First-principles data

1. TmRh₄Al (I4/mmm, No. 139), element: Al: DFT-r2SCAN mean Al 2p3/2 core-level shift due to screening 0.47 eV